First-principles data

WMo2 (space group Fmmm) by PBEsol -> formation energy 0.00 eV/atom
B20 NiSi (space group P213), (001) surface, 8.9 Å film by PBEsol -> surface energy 1.09 J/m2
Cr2Tl (space group I4/mmm) by r2SCAN -> volume 14.9 Å³/atom
monoclinic GaAlO3 by PBE (remark: doubtful: it includes the strain energy of another functional's geometry) -> formation energy -2.41 eV/atom
ordered Hf0.5Ti0.5Si0.5Ge0.5 (space group P1) by PBE -> density of states within about 0.4 eV of the Fermi level 0.397 states/eV per atom
FeRh, (110) film, about 10 Å thick, with Mn for the outermost Fe by PBEsol -> work function 4.69 eV
2H-SiC (space group P6_3mc), neutral C antisite on the Si site (C_Si), 36-atom cell, Si-rich by PBE (remark: doubtful) -> formation energy 4.10 eV
HfSn(001) (space group P2_13), 5.6 Å film by PBE -> work function 4.00 eV
Ti5CN4 (space group R-3m) by PBE -> lattice constant a 3.016 Å, lattice constant c 36.92 Å
ordered Mg0.5Cd0.5ClBr (space group Cm), freestanding sheet, 2 layers by RPBE+D3 (remark: doubtful) -> electron affinity 3.51 eV
ordered MoSe1.5Te0.5, freestanding sheet by r2SCAN (remark: doubtful) -> electron affinity 3.75 eV
CaF2 (space group Fm-3m), neutral Ca vacancy (V_Ca), 24-atom cell, F-rich by PBEsol (remark: doubtful: it includes the strain energy of another functional's geometry) -> formation energy 2.17 eV